DFT results

We ran hybrid DFT (HSE06) on a neutral Cs vacancy in CsRhSe2 [P-3m1] (36-atom cell) (remark: doubtful) and found that its M_tot per cell is 1 Bohr magnetons.